crystal  case  theory  remark  result
neutral Ba atom interacting with a neutral Pt atom in vacuum  lowest-lying state found, unrestricted orbitals  scalar-relativistic Hartree-Fock  unlike r2SCAN's  2M_S at R = 0.7 Å 4; 2M_S at R = 0.9 Å 2
substrate-free ZrO2 film with a thickness of 7 cation layers, cut parallel to the (010) plane of the polar Pca21 crystal  polar axis ∥ c, adsorbate-free  r²SCAN+rVV10  not checked against measurements  diagonal component of the surface stress tensor along the 5.08 Å cell edge (tension positive) 0.45 N/m; surface stress τ transverse to the 5.08 Å unit-cell edge (τ > 0 tensile) 3.53 N/m; shear surface stress abs(f_12) (axis 1 along the 5.08 Å lattice vector) 3.08 N/m
amorphous In-Ga-Zn-O (In:Ga:Zn = 3:2:1)  O atom (bonded to 4 In; 3.69 Å from the defect) at an O vacancy (charge 0; the missing O was bonded to 2 In and 2 Ga; nearest metals In at 2.1 Å, In at 2.1 Å, Ga at 2.1 Å, Ga at 2.4 Å and In at 3.5 Å)  HSE06 on r²SCAN geometries  such values missed their lab check; a learned potential made the glass  electric quadrupole coupling constant C_Q of the O-17 nucleus 2.76 MHz
neutral K atom interacting with a neutral Hf atom in vacuum  lowest state found, referenced to the free atoms  scalar-relativistic LDA  not checked against measurements  potential energy of interaction with the atoms 0.7 Å apart 579.7 eV; potential energy of interaction with the atoms 0.8 Å apart 351.2 eV; potential energy of interaction with the atoms 0.9 Å apart 217.5 eV
Mg-doped, O-deficient tetragonal Hf0.5Zr0.5O2 (P42/nmc) with Mg on 3.12% of cation sites and compensating vacancies on 1.56% of O sites  fully relaxed, single Zr16Hf15MgO63 SQS  r²SCAN+rVV10  not checked against measurements  computed energy gap (counting any defect levels) 4.6 eV
polar orthorhombic (Pca21) HfO2 with In on 12.5% of the cation sites and Ta on 12.5% of the cation sites  stress-free, one quasi-random Hf24In4Ta4O64 cell  hybrid DFT (HSE06)  -  mean static dielectric constant at fixed strain 22.2; clamped static relative permittivity along a (long axis) 19.2; clamped static relative permittivity along b 24.2; ε_cc(0) at fixed strain, c being the polar axis 23.1
a-HfO2 with a surface OH coverage of 6.7 per nm²  reaction O-H* + Hf(MeCp)2Me(OMe) → O-Hf(MeCp)2(OMe)* + CH4 (Hf(MeCp)2Me(OMe) = methoxo(methyl)bis(methylcyclopentadienyl)hafnium) at a full inhibitor layer of acetylacetone (enol) (bound by Hacac + OH* → C5H7O2* + H2O; 3.3 per nm²), less one molecule per cell,, simulation cell cross-section 1.19 nm²  HSE06-D3(BJ)//r²SCAN+rVV10  not checked against measurements; one patch of a glass that a learned potential made  ΔE_r for forming the adsorbed products from the non-interacting reactants -1.01 eV
borophosphosilicate glass with three B and two P to 14 Si (modelled as Si28B6P4O75)  reaction P-O + NH3 → P-NH2 + H-O of one molecule with one P-O bond, at one 1.56 Å bond picked for a low transition state, with the attacked P bonded to 4 O, and the leaving O to 1 B and 1 P at an angle of 110° to the bond  transition-state theory on r²SCAN+rVV10  not checked against measurements; the glass is a bond-switching model; other bonds change too; may be several orders of magnitude too high; the highest of 2 saddles; includes a lasting rearrangement of the glass; no tunnelling or back reaction  log₁₀ k_eff (effective rate per bond in s⁻¹, equilibrium with 1 bar gas, 25 °C) -10.8
(0001) surface of α-quartz (SiO2) with 9.7 geminal silanol groups per nm²  N atom (in C8H26N4Sn; bonded to H, 2 C and Sn; donating an H bond to O) of reacted Sn(NMe2)4 (turned into C8H26N4Sn (with H2 from the slab, on O)), areal coverage of 0.70 per square nanometer  r²SCAN+rVV10  other products may be lower  d(N–H) 1.07 Å; d(N–C) 1.48 Å; d(N–Sn) 2.23 Å; hydrogen-bond distance from the donated H to the O acceptor 1.57 Å; height relative to the topmost heavy atom of the surface before adsorption 1.9 Å
reaction Hdmap* → dmap* + H* on Ni(111)  Hdmap: 1-dimethylamino-2-propanol, dmap: 1-dimethylamino-2-propoxide  harmonic transition-state theory on RPBE//rev-vdW-DF2  the reactant is unbound in this method, so this means little  decadic logarithm of the forward rate coefficient in s⁻¹ at 200 °C 4.7; decadic logarithm of the forward rate coefficient in s⁻¹ at 300 °C 6.0; decadic logarithm of the forward rate coefficient in s⁻¹ at 400 °C 6.9
Hf0.5Zr0.5O2 in the polar orthorhombic Pca2_1 structure with Y replacing 6.25% and Sc replacing 6.25% of the cations, charge-balanced by vacancies on 3.12% of the O sites  zero stress, one Hf14Zr14Y2Sc2O62 SQS supercell, coherent switching, oxygen moving across the cation planes, Pbcm pathway  r²SCAN+rVV10  the polar phase is strongly distorted  anion switching displacement relative to the cations (mean) 0.842 Å; path-averaged Z* per anion -2.00 e
gas-phase dissociative electron attachment e⁻ + tBuI → tBu⁻ + I  parent molecule: tert-butyl iodide  PBE0-D3(BJ)//ωB97X-D3(BJ)  not checked against measurements  minimum energy thermochemically required for the reaction at 0 K 2.44 eV
gas-phase dissociative ionization e⁻ + SiH3(OPh) → SiH2(OPh) + H⁺ + 2 e⁻  -  PBE0-D3(BJ)//ωB97X-D3(BJ)  not checked against measurements  minimum energy thermochemically required for the reaction at 0 K 17.36 eV
amorphous In-Zn-O with In:Zn = 1:5  O atom (neighbours In at 2.11 Å (which has 4 O), Zn at 2.12 Å (5 O), In at 2.16 Å (6 O), Zn at 2.19 Å (4 O); 2.54 Å from the defect) at an O vacancy (charge +1; the missing O was bonded to 3 In; nearest metals In at 1.9 Å, In at 2.2 Å, In at 2.9 Å, Zn at 3.1 Å and Zn at 3.2 Å)  DFT (r2SCAN)  a learned potential made the glass; it may ionize in a larger cell; this form is never the stable one in HSE06  integrated s spin density within the atom's PAW sphere 0.006 electrons; α minus β p-electron population in the atom's PAW sphere 0.058 electrons
the midpoint of the slip by 1/3[1-100] on (0001) in a random hcp Ru0.667Ir0.333 alloy  without segregation  DFT (r2SCAN)  rough  expansion normal to the fault plane 0.11 Å
Si0.5Ge0.5(100)-(2×1) surface, each dimer atom capped by one H  etch step Cl2(g) → Cl (on a further Si) + Cl (on a further Si), with the surface's Ge-Si and Ge-Si parted (the first reaction of Cl2 near the Ge-Ge back bond of (*Ge)2(*SiH)GeH), 1.22 nm^2 surface supercell  rev-vdW-DF2//r²SCAN+rVV10  r2SCAN+rVV10 missed its lab check on barriers; a lower path may exist; another bond may react more easily; its electronic state is in doubt; one random arrangement of the alloy; the path was followed in a higher electronic state  largest cumulative energy rise between any state and a later one on the reaction pathway 0.53 eV